LaLuO3 (lanthanum lutetium oxide) [#156]
functional: GGA-PBE
lowest optical phonon frequency at Γ (imaginary shown as negative): 93.94 cm^-1